Calculated properties

Compound	Symmetry	Case	lab value	Method	Remark	Result
Rh4SiAs3	Pm	-	-	r2SCAN	-	volume 15.1 Å³ per atom
MgZrO₃ (magnesium zirconium trioxide)	No. 161	-	-	r2SCAN's harmonic phonons	-	zero-point shift of the gap at a fixed lattice, with r2SCAN's phonons -752 meV; shift of the gap at 300 K at a fixed lattice, with r2SCAN's phonons -872 meV
O₆Sc₃Y	No. 73	-	-	evGW0	-	calculated band gap 6.92 eV
CdCuO₄V	No. 63	-	-	r2SCAN+rVV10	-	net moment 0.00 μB per atom
BaIr₂O₆	No. 162	-	-	HSE06	-	net moment 0.00 μB per atom
rock-salt ytterbium(II) oxide	-	-	-	r2SCAN	-	energy of formation -3.18 eV per atom
In₂OSc₆	No. 164	-	-	r2SCAN+rVV10	-	density 4.77 g/cm³; energy above competing phases -4 meV/atom; cohesive energy 4.81 eV/atom; states at Fermi level 0.53 per eV per atom
Zr6RuBi2	P-62m	-	-	r2SCAN	-	volume 22.6 Å³ per atom
LaCu2Al5	Immm	-	-	r2SCAN	-	shear modulus 67 GPa; Young's modulus 163 GPa
In₂MnNiO₆	No. 14	transition: Curie	-	r2SCAN+U fit to orders, Monte Carlo	-	Curie temperature by the fit to orders 88 K
Ba₃CoN₃(202̄1) surface	No. 176	-	-	r2SCAN	-	work function 1.85 eV
3R-tantalum disulphide	No. 160	-	TaS2 (hexagonal): density = 6.86 g/cm³ (298 K)	vdW-DF3-opt2	-	density 7.07 g/cm³; energy above competing phases -3 meV/atom; states at Fermi level 0.79 per eV per atom
Mn2CoB2	P4/mbm	-	-	r2SCAN	-	bulk modulus 221 GPa
Sc4SnTe4	C2/m	-	-	HSE06	-	calculated band gap 0.00 eV
CrV3O6	P1	-	-	r2SCAN+U	the magnetic order is undecided	net moment 0.00 μB per atom
Ge₄Rb₃	No. 71	-	-	r2SCAN	-	net moment 0.00 μB per atom